Calculations on the point defect Te_Sb in AlSb (aluminum antimonide) (charge +1) with HSE06 hybrid DFT yield an isotropic on-site force constant of Te of 6.7 eV/Å².